Within r²SCAN+U, Fe2O3(OH) (C2/m) is found to have a V/N of 9.0 A^3/atom.
Within hybrid DFT (HSE06), Li2CaSn (P6_3mc) is found to have a V/N of 24.6 A^3/atom.